Calculated properties

HSE06 run on ordered Sc0.5In0.5N (No. 65) (remark: doubtful: it includes the strain energy of another functional's geometry) finished: energy relative to the Amm2 order = 4.308 meV/atom
PBE run on SrBaZr2O6 (P4/mmm) finished: energy relative to the Amm2 order = 1.812 meV/atom
r2SCAN run on WFe2B3 (No. 63) (remark: doubtful: it includes the strain energy of another functional's geometry) finished: energy relative to the Amm2 order = 125.3 meV/atom
optB88-vdW run on KLaTi2O6 (No. 123) finished: energy relative to the Amm2 order = 20.04 meV/atom
PET-OMat-S (machine-learned potential) run on Ta3CN2 (No. 46) finished: energy relative to the Amm2 order = -1.884 meV/atom
SevenNet-0 (machine-learned potential) run on ScNb2VB4 (No. 1) finished: energy relative to the Amm2 order = 5.176 meV/atom
r2SCAN run on WCr2B3 (C2/m) (remark: doubtful: it includes the strain energy of another functional's geometry) finished: energy relative to the Amm2 order = 10.97 meV/atom
LAK run on TaNb2N3 (No. 63), ordered Cmcm structure with 33% unlike-atom pairs (remark: doubtful: it includes the strain energy of another functional's geometry) finished: energy relative to the Amm2 order = -3.114 meV/atom